Calculated properties

With DFT (PBEsol), we obtain for monoclinic CsHTe₃ in P2₁ a mean atomic volume of 37 Å³ per atom. Calculations on hexagonal SrMgAl₄ in P6/mmm (with the lattice vectors of SrMgGa₄) with MS1 yield a calculated band gap of 0.0 eV.